First-principles data

Compound	Space group	System	Theory	Formation energy [eV]
trigonal Ge7Si5	P3m1	neutral V_Ge defect (site 2 of 7), 48-atom cell, Ge-rich	PET-OMat-S (machine-learned potential)	3.17